| compound | space group | system | theory | remark | result |
|---|---|---|---|---|---|
| InSnNi2 | P4/mmm, #123 | - | HSE12s | - | calculated band gap 0.00 eV |
| Sn2Au2CuAg3 | Amm2, #38 | in the Ag3CuNi2Sn2 lattice | hybrid DFT (HSE06) | - | calculated band gap 0.00 eV |
| La2SeF2Cl2 | R-3m, #166 | +2.4% axial strain along [1-100] at fixed cross-section | PET-MAD-S 1.6+D3(BJ) (machine-learned potential) | without LO-TO splitting | highest zone-center phonon frequency 295 cm-1 |
| SnSc4C2Sb | P-6m2, #187 | - | DFT-PBEsol | without LO-TO splitting | highest zone-center phonon frequency 553 cm-1 |